At the optB86b-vdW level, Nb<sub>4</sub>Mo<sub>3</sub>Ni<sub>2</sub> (space group #164) shows a density of states within about 0.2 eV of the Fermi energy of 1.145 states/eV per atom.
According to HSEsol+SOC, Zn3MgO (space group Pm-3m) has a density of states within about 0.2 eV of the Fermi energy of 0.269 states/eV per atom, an elastic constant C<sub>11</sub> of 73.91 GPa, an elastic constant C<sub>12</sub> of 87.91 GPa and an elastic constant C<sub>44</sub> of 32.39 GPa.
According to DFT (r2SCAN), WP (space group I41md) has a density of states within about 0.2 eV of the Fermi energy of 0.506 states/eV per atom and an average Fermi velocity of 4.972 10⁵ m/s.
At the DFT-PBEsol level, LaCoO<sub>3</sub> (space group #127) shows a density of states within about 0.2 eV of the Fermi energy of 0.793 states/eV per atom, a spin polarization near the Fermi level of -69.65 % and a largest local spin magnetic moment μ<sub>spin</sub> of 1.160 μ_B.
According to AM05, Mg<sub>2</sub>CoAl (space group #194) has a density of states within about 0.2 eV of the Fermi energy of 0.772 states/eV per atom.
According to WC, CrB-type ScSi (space group Cmcm) (+2% biaxial strain in the (100) plane) has a density of states within about 0.2 eV of the Fermi energy of 0.565 states/eV per atom, an average Fermi velocity of 4.065 10⁵ m/s, a total energy per atom referenced to zero strain of 9.695 meV/atom and a mean in-plane stress σ<sub>∥</sub> (positive = tensile) of 4.078 GPa.
According to DFT (LDA), Ta2Zn (space group Fmmm) (-1% uniaxial strain along [010]) has a density of states within about 0.2 eV of the Fermi energy of 0.829 states/eV per atom and an average Fermi velocity of 4.412 10⁵ m/s.
At the WC level, Ir3Pd2Cu (space group P-3m1) (at 3 GPa) shows a density of states within about 0.2 eV of the Fermi energy of 1.360 states/eV per atom.
At the HSE12s level, Ti<sub>4</sub>Co<sub>3</sub>Ni (space group #38) shows a density of states within about 0.2 eV of the Fermi energy of 0.469 states/eV per atom.
At the vdW-DF2 level, O (space group #139) (under an applied pressure of 6 GPa) shows a density of states within about 0.2 eV of the Fermi energy of 0.428 states/eV per atom and an average Fermi velocity of 5.084 10⁵ m/s.
At the r2SCAN+SOC level, L12 VPd<sub>3</sub> (uniaxial strain ε = +3% along [001]) (remark: doubtful: the cells may be in different spin or electronic states, so their differences needn't come from the stated change) shows a density of states within about 0.2 eV of the Fermi energy of 1.060 states/eV per atom and a largest local spin magnetic moment μ<sub>spin</sub> of 1.684 μ_B.
According to v2-sregTM, Au2GaPb2 (space group Cmc21) has a density of states within about 0.2 eV of the Fermi energy of 0.309 states/eV per atom.
At the hybrid DFT (HSE06) level, IrCuNi2Al4 (space group R-3m) shows a density of states within about 0.2 eV of the Fermi energy of 0.209 states/eV per atom.
According to SCAN, hexagonal ZrO (space group #189) has a density of states within about 0.2 eV of the Fermi energy of 0.030 states/eV per atom.
At the rVV10 level, Ti<sub>8</sub>Cr (space group #139) shows a density of states within about 0.2 eV of the Fermi energy of 1.899 states/eV per atom.
According to DFT (r2SCAN), Cr<sub>4</sub>WC<sub>4</sub>N (space group #166) has a density of states within about 0.2 eV of the Fermi energy of 0.519 states/eV per atom, a spin polarization near the Fermi level of 68.14 % and a largest local spin magnetic moment μ<sub>spin</sub> of 2.373 μ_B.
At the DFT (LDA) level, Mo<sub>3</sub>RuCN (space group #44) (uniaxial strain ε = +1% along [100]) (remark: doubtful: the average over energy may be far from the value at the Fermi level itself, and can even change the other way) shows a density of states within about 0.2 eV of the Fermi energy of 0.689 states/eV per atom.
According to hybrid DFT (HSE06), beta-CoGa has a density of states within about 0.2 eV of the Fermi energy of 0.272 states/eV per atom and an average Fermi velocity of 3.683 10⁵ m/s.
According to DFT (r2SCAN), GeSi<sub>2</sub> (space group #63) has a density of states within about 0.2 eV of the Fermi energy of 0.400 states/eV per atom.
According to hybrid DFT (HSE06), CaCu2As2 (space group P4/nmm) has a density of states within about 0.2 eV of the Fermi energy of 0.223 states/eV per atom.
According to DFT (r2SCAN), CoIr<sub>3</sub>Ga<sub>4</sub> (space group #229) has a density of states within about 0.2 eV of the Fermi energy of 0.271 states/eV per atom, a spin polarization near the Fermi level of 34.05 % and a largest local spin magnetic moment μ<sub>spin</sub> of 1.231 μ_B.
According to OFR2, AuAg<sub>8</sub> (space group #139) (+0.5% equibiaxial strain in (001)) has a density of states within about 0.2 eV of the Fermi energy of 0.270 states/eV per atom.
According to hybrid DFT (HSE06), SrAu2Sn2 (space group P4/nmm) (remark: doubtful) has a density of states within about 0.2 eV of the Fermi energy of 0.372 states/eV per atom.
At the hybrid DFT (HSE06) level, Nb<sub>6</sub>FeAl<sub>2</sub> (space group #189) shows a density of states within about 0.2 eV of the Fermi energy of 0.464 states/eV per atom.
According to hybrid DFT (HSE06), Ti<sub>3</sub>Nb<sub>3</sub>Ir<sub>2</sub> (space group #25) has a density of states within about 0.2 eV of the Fermi energy of 0.599 states/eV per atom, a Voigt–Reuss–Hill shear modulus of 76.76 GPa, a polycrystalline Young's modulus (Hill) of 205.7 GPa, a polycrystalline Poisson's ratio ν (Hill average) of 0.340, a longitudinal sound velocity v<sub>l</sub> (polycrystalline) of 5.529 km s⁻¹ and a shear sound speed (polycrystalline) of 2.721 km s⁻¹.
At the DFT (LDA) level, MnAgCuAl (space group F-43m) (-2% biaxial strain in the (001) plane) shows a density of states within about 0.2 eV of the Fermi energy of 0.349 states/eV per atom, an average Fermi velocity of 7.374 10⁵ m/s, a spin polarization near the Fermi level of -5.71 %, a largest local spin magnetic moment μ<sub>spin</sub> of 3.316 μ_B, an E<sub>MCA</sub> (positive: easy axis, negative: easy plane) of -0.001 meV/atom and a K<sub>u</sub> of -0.013 MJ/m³.
According to PBEsol+D3(BJ), InAl<sub>2</sub>C (space group #194) has a density of states within about 0.2 eV of the Fermi energy of 0.134 states/eV per atom.
According to hybrid DFT (HSE06), Ir<sub>2</sub>Cu<sub>2</sub>Al<sub>3</sub> (space group #107) has a density of states within about 0.2 eV of the Fermi energy of 0.182 states/eV per atom.
According to hybrid DFT (HSE06), Ta<sub>4</sub>AlW<sub>5</sub> (space group #123) has a density of states within about 0.2 eV of the Fermi energy of 0.598 states/eV per atom.
At the DFT (LDA) level, V2MoNi (space group P4/mmm) (at 1.5 GPa) shows a density of states within about 0.2 eV of the Fermi energy of 1.278 states/eV per atom.
According to DFT-PBEsol, Ti<sub>2</sub>InAl (space group #123) has a density of states within about 0.2 eV of the Fermi energy of 0.844 states/eV per atom, an average Fermi velocity of 3.068 10⁵ m/s, a Voigt–Reuss–Hill shear modulus of 66.17 GPa, a polycrystalline Young's modulus (Hill) of 166.3 GPa, an elastic constant C<sub>11</sub> of 213.4 GPa and an elastic constant C<sub>12</sub> of 57.93 GPa.
At the v2-sregTM level, RuCrSb<sub>2</sub> (space group #26) shows a density of states within about 0.2 eV of the Fermi energy of 0.416 states/eV per atom, a spin polarization near the Fermi level of -33.82 % and a largest local spin magnetic moment μ<sub>spin</sub> of 2.842 μ_B.